Calculated properties

| Formula | Case | Functional | Remark | Solution energy (taking up corundum and giving off monoclinic HfO2) [eV per Al] | Change on doping in the vacuum-level step (face near the dopants minus far face) [eV] |
|---|---|---|---|---|---|
| M-phase (P21/c) HfO2 (-111) film with 6 layers of metal ions and vacuum on both sides | bare, doped with 2 Al for Hf and 1 O vacancy per 44 Å² cell, dopants in the outermost cation layer | LDA on r²SCAN+rVV10 geometries | not checked against measurements | 0.958 | 0.15 |